Computed values

Crystal, Functional, Remark, Refractive index at 633 nm
amorphous (In2O3)0.754(SiO2)0.246, r²SCAN with HSE06's shift, a learned potential made the glass, 2.035
amorphous (Ga2O3)0.247(ZnO)0.342(SnO2)0.288(In2O3)0.123, r²SCAN with HSE06's shift, a learned potential made the glass, 2.020
amorphous (SnO2)0.56(ZnO)0.38(ZrO2)0.06, r²SCAN with HSE06's shift, a learned potential made the glass, 2.081
amorphous Ga2O3, r²SCAN with HSE06's shift, a learned potential made the glass, 1.896
amorphous (In2O3)0.48(SnO2)0.425(Ga2O3)0.094, r²SCAN with HSE06's shift, a learned potential made the glass, 2.086
amorphous Zn39In21Sn21Al19 oxide, r²SCAN with HSE06's shift, a learned potential made the glass, 1.985
amorphous (In2O3)0.274(SnO2)0.51(ZrO2)0.217, r²SCAN with HSE06's shift, a learned potential made the glass, 2.093
amorphous (In2O3)0.709(SnO2)0.205(SiO2)0.085, r²SCAN with HSE06's shift, a learned potential made the glass, 2.108